{"compound": "H-terminated Si(100)-(2×1) (one H per dimer atom)", "system": "surface Si atom (bonded to 3 Si, and to Si of the adsorbate; level with the adsorbate-free surface's top heavy atom) beside the adsorbed product of the step Si-H* + Si(OEt)4 → Si-Si(OEt)3* + EtOH, coverage = 0.85/nm2", "method": "HSE06 ΔSCF on r2SCAN+rVV10 geometries", "remark": "its lab check passed, but had no case like this; the product may have lower forms", "core-level Si 2p3/2 binding energy (from the vacuum level of the adsorbate-free surface, calibrated to one measured line) [eV]": 103.95, "core-level Si 2p3/2 binding-energy shift (relative to the substrate's own line) [eV]": 0.03}